Task: estimate the MS2 result for GaAlSTeSe (P1, No. 1) (remark: doubtful: it includes the strain energy of another functional's geometry).
Answer: mixing energy relative to GaAlSSe2 and GaAlSTe2 in the Cc structure 8.767 meV atom⁻¹